Simulation summary

- (100)-(2×1) Si0.5Ge0.5 with one Cl on each dimer atom, etch step (*Si)SiCl3 → *SiCl + SiCl2(g) (SiCl2 leaving; once the site has reacted with 2 Cl2), periodic surface cell, 1.22 nm² in area: HSE06-D3(BJ)//r2SCAN+rVV10 (remark: r2SCAN+rVV10 missed its lab check on desorption; includes the strain of a crowded layer; one random arrangement of the alloy) reaction energy with the separated products as the final state 1.06 eV
- Si dangling bond (three Si back bonds) near the interface of Al2O3/SiO2/Si(001), distance from interface 1 0.5 Å, within Si, upper (001) face adjoining SiO2: HISS (remark: one site in one model; shallow levels aren't counted) stable charge state at the Si VBM 0.00 e, equilibrium charge state at E_F = E_C in Si -1 e